{"compound": "first transition state in the aqueous cleavage of the Si-Si bond of SiH2(OH)-Si(GeH3)3 (a cluster model of SiGe) by OH⁻", "system": "3 further explicit waters, etchant at 1 mol/L, associative path; at this point: Si-O forms", "method": "ωB97M-V/SMD//B3LYP-D4", "Si-Si Wiberg bond order (bond to the leaving group)": 0.93, "IAO charge on the central Si atom [e]": 0.91, "IAO-derived partial atomic charge on the Si being displaced [e]": -0.08, "Wiberg index for the partially formed Si-O bond": 0.13}
{"compound": "first transition state in the aqueous cleavage of the Si-Si bond of Si(OSiH3)(SiH3)(OH)-SiH3 (a cluster model of silicon with oxygen) by HF", "system": "3 further explicit waters, etchant at 1 mol/L, associative path; at this point: Si-F forms and 2 H transfers", "method": "ωB97M-V/SMD//B3LYP-D4", "Si-Si Wiberg bond order (bond to the leaving group)": 0.92, "IAO charge on the central Si atom [e]": 1.09, "IAO-derived partial atomic charge on the Si being displaced [e]": 0.33, "Wiberg index for the partially formed Si-F bond": 0.26}
{"compound": "first intermediate in the aqueous cleavage of the Si-Si bond of Si(SiH3)2(OH)-SiH3 (a cluster model of silicon) by water", "system": "6 further explicit waters, in pure water, associative path; at this point: adduct", "method": "ωB97M-V/SMD//B3LYP-D4", "Si-Si Wiberg bond order (bond to the leaving group)": 0.78, "IAO charge on the central Si atom [e]": 0.71, "IAO-derived partial atomic charge on the Si being displaced [e]": 0.14}
{"compound": "first transition state in the aqueous oxidation of the Si-Si bond of SiH2(OH)-SiH(SiH3)2 (a cluster model of silicon) by HO2⁻", "system": "3 further explicit waters, etchant at 1 mol/L, multistep oxidation; at this point: Si-O forms", "method": "ωB97M-V/SMD//B3LYP-D4", "Si-Si Wiberg bond order (bond to the leaving group)": 0.92, "IAO charge on the central Si atom [e]": 0.91, "IAO-derived partial atomic charge on the Si being displaced [e]": -0.04, "Wiberg index for the partially formed Si-O bond": 0.18}
{"compound": "second transition state in the aqueous cleavage of the Si-Si bond of SiF-Si across the dimer of a nine-atom cage cut from Si(100) and capped with H (a cluster model of silicon) by HF", "system": "3 further explicit waters, etchant at 1 mol/L, associative path; at this point: Si-Si breaks", "method": "ωB97M-V/SMD//B3LYP-D4", "Si-Si Wiberg bond order (bond to the leaving group)": 0.18, "IAO charge on the central Si atom [e]": 1.10, "IAO-derived partial atomic charge on the Si being displaced [e]": -0.43}
{"compound": "first transition state in the aqueous cleavage of the Si-Si bond of Si(AsH2)(SiH3)(OH)-SiH3 (a cluster model of silicon with arsenic) by HF2⁻", "system": "3 further explicit waters, etchant at 1 mol/L, associative path; at this point: Si-F forms", "method": "ωB97M-V/SMD//B3LYP-D4", "Si-Si Wiberg bond order (bond to the leaving group)": 0.95, "IAO charge on the central Si atom [e]": 0.70, "IAO-derived partial atomic charge on the Si being displaced [e]": 0.38, "Wiberg index for the partially formed Si-F bond": 0.15}
{"compound": "intermediate in the aqueous oxidation of the Si-Si bond of Si(OH)F-Si on an edge of a ten-atom cage cut from silicon and capped with H, as on a (100) face (a cluster model of silicon) by HO2⁻", "system": "3 further explicit waters, etchant at 1 mol/L, multistep oxidation; at this point: adduct", "method": "ωB97M-V/SMD//B3LYP-D4", "Si-Si Wiberg bond order (bond to the leaving group)": 0.86, "IAO charge on the central Si atom [e]": 1.21, "IAO-derived partial atomic charge on the Si being displaced [e]": -0.04}
{"compound": "first transition state in the aqueous cleavage of the Si-Si bond of SiH-Si across the dimer of a nine-atom cage cut from Si(100) and capped with H (a cluster model of silicon) by F⁻", "system": "3 further explicit waters, etchant at 1 mol/L, associative path; at this point: Si-F forms", "method": "ωB97M-V/SMD//B3LYP-D4", "Si-Si Wiberg bond order (bond to the leaving group)": 0.86, "IAO charge on the central Si atom [e]": 0.23, "IAO-derived partial atomic charge on the Si being displaced [e]": -0.05, "Wiberg index for the partially formed Si-F bond": 0.14}
{"compound": "first transition state in the aqueous oxidation of the Si-Si bond of SiH-Si across the dimer of a nine-atom cage cut from Si(100) and capped with H (a cluster model of silicon) by H2O2", "system": "3 further explicit waters, etchant at 1 mol/L, multistep oxidation; at this point: Si-O forms and 2 H transfers", "method": "ωB97M-V/SMD//B3LYP-D4", "Si-Si Wiberg bond order (bond to the leaving group)": 0.94, "IAO charge on the central Si atom [e]": 0.03, "IAO-derived partial atomic charge on the Si being displaced [e]": 0.28}
{"compound": "first intermediate in the aqueous cleavage of the Si-Si bond of SiH3-SiH3 (a cluster model of silicon) by water (helped by NH3)", "system": "3 further explicit waters, etchant at 1 mol/L, associative path; at this point: adduct", "method": "ωB97M-V/SMD//B3LYP-D4", "Si-Si Wiberg bond order (bond to the leaving group)": 0.97, "IAO charge on the central Si atom [e]": 0.53, "IAO-derived partial atomic charge on the Si being displaced [e]": 0.32, "Wiberg bond index (WBI) for the new Si-O bond": 0.34}
{"compound": "first transition state in the aqueous oxidation of the Si-Si bond of Si(SiH3)(OH)F-SiH3 (a cluster model of silicon) by peracetic acid", "system": "3 further explicit waters, etchant at 1 mol/L, multistep oxidation; at this point: Si-O forms and H transfer", "method": "ωB97M-V/SMD//B3LYP-D4", "Si-Si Wiberg bond order (bond to the leaving group)": 0.93, "IAO charge on the central Si atom [e]": 1.10, "IAO-derived partial atomic charge on the Si being displaced [e]": 0.33, "Wiberg index for the partially formed Si-O bond": 0.26}
{"compound": "the first intermediate in the aqueous cleavage of the Si-Si bond of SiH(SiH3)F-SiH3 (a cluster model of silicon) by OH⁻", "system": "3 further explicit waters, etchant at 1 mol/L, associative path; at this point: adduct", "method": "ωB97M-V/SMD//B3LYP-D4", "Si-Si Wiberg bond order (bond to the leaving group)": 0.95, "IAO charge on the central Si atom [e]": 0.75, "IAO-derived partial atomic charge on the Si being displaced [e]": 0.34, "Wiberg bond index (WBI) for the new Si-O bond": 0.52}
{"compound": "second intermediate in the aqueous oxidation of the Si-Si bond of SiH2(OH)-Si(GeH3)3 (a cluster model of SiGe) by H2O2", "system": "3 further explicit waters, etchant at 1 mol/L, multistep oxidation; at this point: adduct", "method": "ωB97M-V/SMD//B3LYP-D4", "Si-Si Wiberg bond order (bond to the leaving group)": 0.94, "IAO charge on the central Si atom [e]": 0.84, "IAO-derived partial atomic charge on the Si being displaced [e]": -0.08}
{"compound": "second transition state in the aqueous cleavage of the Si-Si bond of SiH(SiH3)(OH)-SiH3 (a cluster model of silicon) by water", "system": "3 further explicit waters, in pure water, associative path; at this point: Si-Si breaks", "method": "ωB97M-V/SMD//B3LYP-D4", "Si-Si Wiberg bond order (bond to the leaving group)": 0.17, "IAO charge on the central Si atom [e]": 1.16, "IAO-derived partial atomic charge on the Si being displaced [e]": -0.26}
{"compound": "aqueous species Si(SiH3)2(OH)–SiH3", "system": "reactant, before attack at the bond written as a dash", "method": "ωB97M-V/SMD//B3LYP-D4", "Si-Si Wiberg bond order (bond to the leaving group)": 0.95, "IAO charge on the central Si atom [e]": 0.52, "IAO-derived partial atomic charge on the Si being displaced [e]": 0.36, "highest occupied molecular orbital (HOMO) energy [eV]": -9.275, "ε_LUMO (orbital may be diffuse) [eV]": 0.667}
{"compound": "second transition state in the aqueous cleavage of the Si-Si bond of SiH2(OH)-Si(SiH3)3 (a cluster model of silicon) by HF2⁻", "system": "3 further explicit waters, etchant at 1 mol/L, associative path; at this point: Si-Si breaks", "method": "ωB97M-V/SMD//B3LYP-D4", "Si-Si Wiberg bond order (bond to the leaving group)": 0.33, "IAO charge on the central Si atom [e]": 1.32, "IAO-derived partial atomic charge on the Si being displaced [e]": -0.46}